Computed values

W$_5$Si$_3$(110) contact to Ba$_2$ZnSb$_2$(010)
functional: r2SCAN+rVV10 with HSE06 band edges
remark: this method failed a lab check: a barrier's change between two metals on one substrate
electron injection barrier: 0.0967 eV
hole injection barrier: 0.518 eV

HfTe$_2$/ML MoSi$_2$N$_4$ junction
functional: r2SCAN+rVV10
unrelaxed work of separation W$_{sep}$: 0.271 J/m²
interlayer spacing at the contact: 3.53 Å
work function Φ of the contact: 4.85 eV
change in E$_{vac}$ after adding the 2D layer: -0.135 eV

WSi$_2$(001) on top of MnGa(001)
functional: r2SCAN+rVV10
work of separation: 4.12 J/m²
minimum interfacial distance: 2.28 Å

PtGe(101) on top of MnTe(0001)
functional: r2SCAN+rVV10
remark: this method failed a lab check: work of separation
work of separation: 1.04 J/m²